Simulation summary

* O_i in a-In-Zn-O (In:Zn = 1:2), at a site where it rests at charge 0 as a peroxide ion, with O bonded to Zn at 1.97 Å, Zn at 2.08 Å, and O bonded to In at 2.13 Å, In at 2.23 Å, Zn at 2.42 Å: r2SCAN (remark: a learned potential made the glass; not checked against measurements, and a related check on crystals missed; a single hole may be bound too weakly; one site in one model; includes a lasting rearrangement of the glass) effective U parameter (correlation energy) -0.34 eV
* MgO, substitutional Sc impurity at the Mg site adjacent to a substitutional Ti impurity at the Mg site, charge +1, spin 1, about C2v symmetry, nucleus: O with 1 Sc at 2.13 Å and 5 Mg at 2.13 Å, 4.65 Å from the atom with the most spin, mean of 2 alike: DD-PBE0 on HSE06 geometries ¹⁷O isotropic hyperfine coupling constant -0.09 MHz, A_dip(¹⁷O) (A∥ = A_iso + 2A_dip) -0.28 MHz, ¹⁷O quadrupolar coupling constant C_Q -0.16 MHz, ∫(ρ↑ − ρ↓) dV over the atom's Voronoi cell 0.004 electrons
* alpha-Al2O3, substitutional Ca impurity at the Al site adjacent to a vacant O site, most stable geometry for each charge state: DD-r²SCAN (remark: the supercell may bias an open shell's anisotropy; not checked against measurements) rate of change of formation energy with (001) in-plane biaxial tensile strain at charge 0 -297 meV/%, rate of change of the formation energy with uniaxial-stress tensile strain along [100], q = 0, lowest value over orientations -125 meV/%, maximum ∂E_form/∂ε over orientations, uniaxial tension along [100] with lateral relaxation, charge state 0 -77 meV/%
* rock-salt PbSe in Fm-3m, interstitial P: r²SCAN+rVV10 with HSE06 band edges (remark: a lower state may be missing; spin-orbit coupling matters here, and is left out; this method missed its lab check) (-/0) CTL above the VBM 0.32 eV, (-/0) CTL below the CBM 0.40 eV